First-principles data

SrCaGa2Si2 (P6_3/mmc, #194)
functional: r2SCAN
mean Bader charge on strontium atoms: 1.35 e
mean Bader charge on calcium atoms: 1.36 e
mean Bader charge on gallium atoms: -0.43 e
mean Bader charge on silicon atoms: -0.92 e

Tl3UGe2Se6 (C2/m, #12)
functional: r2SCAN+rVV10
mean Bader charge on thallium atoms: 0.54 e
mean Bader charge on uranium atoms: 1.94 e
mean Bader charge on germanium atoms: 0.77 e
mean Bader charge on selenium atoms: -0.85 e

Cs2TlAcBr6 (P2_1/c, #14)
functional: r2SCAN+rVV10
mean Bader charge on cesium atoms: 0.86 e
mean Bader charge on thallium atoms: 0.69 e
mean Bader charge on actinium atoms: 2.15 e
mean Bader charge on bromine atoms: -0.76 e

Ba2Cu3 (R-3m, #166)
functional: r2SCAN
mean Bader charge on barium atoms: 1.14 e
mean Bader charge on copper atoms: -0.76 e

YMg2 (Fd-3m, #227)
functional: r2SCAN
mean Bader charge on yttrium atoms: 1.15 e

Pd2Ge (P4/nmm)
functional: r2SCAN
mean Bader charge on palladium atoms: -0.22 e
mean Bader charge on germanium atoms: 0.44 e

LaMgCuIn (F-43m, #216)
functional: r2SCAN
mean Bader charge on lanthanum atoms: 1.22 e
mean Bader charge on magnesium atoms: 1.43 e
mean Bader charge on copper atoms: -1.10 e
mean Bader charge on indium atoms: -1.55 e

C18H14ClN3 (P-1, #2)
functional: r2SCAN+rVV10
mean Bader charge on carbon atoms: 0.16 e
mean Bader charge on hydrogen atoms: 0.09 e
mean Bader charge on nitrogen atoms: -1.33 e
mean Bader charge on chlorine atoms: -0.30 e

Fe3Ni12Ga (P4/mmm, #123)
functional: r2SCAN
mean Bader charge on iron atoms: 0.53 e
mean Bader charge on nickel atoms: -0.17 e
mean Bader charge on gallium atoms: 0.43 e

Ca4RhPd3 (P4/mmm, #123)
functional: r2SCAN
mean Bader charge on calcium atoms: 1.31 e
mean Bader charge on rhodium atoms: -1.44 e
mean Bader charge on palladium atoms: -1.27 e

Mg2NiRh (P4/mmm, #123)
functional: r2SCAN
mean Bader charge on magnesium atoms: 1.57 e
mean Bader charge on nickel atoms: -1.22 e
mean Bader charge on rhodium atoms: -1.92 e

Ba3Pt3Ga8 (Immm, #71)
functional: r2SCAN
mean Bader charge on barium atoms: 1.25 e
mean Bader charge on platinum atoms: -1.20 e
mean Bader charge on gallium atoms: -0.02 e

BaN4 (P-1, #2)
functional: r2SCAN
mean Bader charge on barium atoms: 1.49 e
mean Bader charge on nitrogen atoms: -0.37 e

C13H10N4O4 (P-1, #2)
functional: r2SCAN+rVV10
mean Bader charge on carbon atoms: 0.20 e
mean Bader charge on hydrogen atoms: 0.15 e
mean Bader charge on oxygen atoms: -0.51 e
mean Bader charge on nitrogen atoms: -0.51 e

MnCo3Ga2 (Cmmm)
functional: r2SCAN
mean Bader charge on manganese atoms: 0.55 e
mean Bader charge on cobalt atoms: -0.34 e
mean Bader charge on gallium atoms: 0.24 e

Pb2Al2Si2O9 (Pbcn, #60)
functional: r2SCAN
mean Bader charge on lead atoms: 1.42 e
mean Bader charge on aluminum atoms: 2.60 e
mean Bader charge on silicon atoms: 3.31 e
mean Bader charge on oxygen atoms: -1.63 e

ZrTiSe4 (P2/m, #10)
functional: r2SCAN+rVV10
mean Bader charge on zirconium atoms: 2.01 e
mean Bader charge on titanium atoms: 1.73 e
mean Bader charge on selenium atoms: -0.93 e

Cu2CrTi3(PO4)6 (P1, #1)
functional: r2SCAN+U
mean Bader charge on copper atoms: 1.11 e
mean Bader charge on chromium atoms: 2.03 e
mean Bader charge on titanium atoms: 2.50 e
mean Bader charge on phosphorus atoms: 3.91 e
mean Bader charge on oxygen atoms: -1.47 e

Eu2RhIrSn4 (Amm2, #38)
functional: r2SCAN
mean Bader charge on europium atoms: 1.30 e
mean Bader charge on rhodium atoms: -1.11 e
mean Bader charge on iridium atoms: -1.48 e
mean Bader charge on tin atoms: 0.00 e

Cs2KTlF6 (Fm-3m, #225)
functional: r2SCAN
mean Bader charge on cesium atoms: 0.93 e
mean Bader charge on potassium atoms: 0.89 e
mean Bader charge on thallium atoms: 1.90 e
mean Bader charge on fluorine atoms: -0.77 e

HfCoNiZn (F-43m)
functional: r2SCAN
mean Bader charge on hafnium atoms: 1.51 e
mean Bader charge on cobalt atoms: -0.61 e
mean Bader charge on nickel atoms: -0.84 e
mean Bader charge on zinc atoms: -0.06 e

VNi2Ir (I-4m2)
functional: r2SCAN
mean Bader charge on vanadium atoms: 1.27 e
mean Bader charge on nickel atoms: -0.13 e
mean Bader charge on iridium atoms: -1.02 e

C2PN3Cl4 (Cmcm, #63)
functional: r2SCAN+rVV10
mean Bader charge on carbon atoms: 1.41 e
mean Bader charge on phosphorus atoms: 3.31 e
mean Bader charge on nitrogen atoms: -1.52 e
mean Bader charge on chlorine atoms: -0.39 e

Ti5V7 (P-3m1, #164)
functional: r2SCAN
mean Bader charge on titanium atoms: 0.89 e
mean Bader charge on vanadium atoms: -0.64 e

MoRu (Cmmm)
functional: r2SCAN
mean Bader charge on molybdenum atoms: 0.66 e
mean Bader charge on ruthenium atoms: -0.66 e

Rh2CuBi (Fm-3m, #225)
functional: r2SCAN
mean Bader charge on rhodium atoms: -0.39 e
mean Bader charge on copper atoms: 0.19 e
mean Bader charge on bismuth atoms: 0.60 e

Bi3S4 (R-3m, #166)
functional: r2SCAN+rVV10
mean Bader charge on bismuth atoms: 1.19 e
mean Bader charge on sulfur atoms: -0.89 e

Sr2AuSi (Amm2)
functional: r2SCAN
mean Bader charge on strontium atoms: 1.33 e
mean Bader charge on gold atoms: -1.67 e
mean Bader charge on silicon atoms: -0.98 e

Pr4N2Te3 (Pnma, #62)
functional: r2SCAN+rVV10
mean Bader charge on praseodymium atoms: 1.83 e
mean Bader charge on nitrogen atoms: -1.73 e
mean Bader charge on tellurium atoms: -1.28 e

CaLaAu3 (Cmcm)
functional: r2SCAN
mean Bader charge on calcium atoms: 1.39 e
mean Bader charge on lanthanum atoms: 1.68 e
mean Bader charge on gold atoms: -1.02 e

BaMgCdAs2 (P3m1)
functional: r2SCAN+rVV10
mean Bader charge on barium atoms: 1.33 e
mean Bader charge on magnesium atoms: 1.59 e
mean Bader charge on cadmium atoms: 0.39 e
mean Bader charge on arsenic atoms: -1.66 e

Y4W2Zn3C3 (C2/c, #15)
functional: r2SCAN
mean Bader charge on yttrium atoms: 1.66 e
mean Bader charge on tungsten atoms: 0.83 e
mean Bader charge on zinc atoms: -0.89 e
mean Bader charge on carbon atoms: -1.87 e